r2SCAN+rVV10 predicts that a gain peak (mostly the Ge-H stretch of GeH bonded to three Si) in the infrared difference spectrum (after less before, reacting groups only, field normal to the surface, 20 cm-1 line width) of the step AsH3(g) → AsH2* + H* (at neighbouring atoms of two dimers in one row (bare Ge and bare Ge)) on Si(001)-2×1 surface without adsorbates (2.4 nm² cell) (remark: not checked against measurements; this method's intensities are noisy on Si and Ge, and weak ones by twofold or more; the product may have lower forms) has a per-cell gain in infrared absorption intensity, given as that of one equally tall line of 10 km/mol. r2SCAN+rVV10 predicts that a gain peak (mostly the antisymmetric Si-O stretch of O bonded to two Si) in the infrared difference spectrum (after less before, reacting groups only, field normal to the surface, 20 cm-1 line width) of the step O-H* + SiMe3Cl → O-SiMe3* + HCl on amorphous SiO2 slab bearing 4.1 OH per square nanometer of surface (1.5 nm² cell) (remark: not checked against measurements; one small patch, and a learned potential made the glass; the product may have lower forms) has a per-cell gain in infrared absorption intensity, given as that of one equally tall line of 230 km/mol. r2SCAN+rVV10 predicts that a gain peak (mostly the antisymmetric C-H stretch of CH3 bonded to Si) in the infrared difference spectrum (after less before, reacting groups only, field normal to the surface, 20 cm-1 line width) of the step N-H* + SiMe2(NMe2)2 → N-SiMe2(NMe2)* + HNMe2 on β-Si3N4(0001) (NH2: 6.0 nm⁻², NH: 6.0 nm⁻²) (1.5 nm² cell) (remark: not checked against measurements; the product may have lower forms) has a per-cell gain in infrared absorption intensity, given as that of one equally tall line of 17 km/mol.